compound	system	method	remark	average initial-state O 1s core-level binding energy shift relative to the same atoms in the defect-free structure [eV]
low-density amorphous structure of InGaZnO4 at 5.53 grams per cubic centimetre	10 O atoms (those within 4 Å of the defect) at an O vacancy holding one H (charge +1; as H on metal; the missing O was bonded to 1 In, 1 Ga and 2 Zn; nearest metals Ga at 1.9 Å, Zn at 2.0 Å, In at 2.3 Å, Zn at 2.6 Å and Ga at 3.5 Å)	r²SCAN	not checked against measurements; a learned potential made the glass; without the cell's charged background, about 0.2 eV higher per unit of positive charge	0.23